Calculated properties

crystal, symmetry, case, method, remark, result
rhombohedral GaInZnO4, "R3m, rhombohedral", "As replacing Zn (As(Zn)), ordered approximant, net defect charge +1 e", GGA-PBEsol, "its small supercell probably lowers the symmetry; rough, as it relaxed to another structure than r2SCAN's; that move may be an artifact of one k-point", interatomic distance r(As–O) to the 4th closest O atom 2.27 Å; bond-stretching force constant k between As and its 4th closest O atom 1.1 eV/Å²; interatomic distance r(As–O) to the 5th closest O atom 2.37 Å; bond-stretching force constant k between As and its 5th closest O atom -1.3 eV/Å²
gas-phase electron-impact dissociative ionization BHBr + e⁻ → H⁺ + BBr + 2e⁻, -, -, r2SCAN-D4//ωB97X-D3(BJ), not checked against measurements, reaction threshold energy from thermochemistry at 0 K 16.67 eV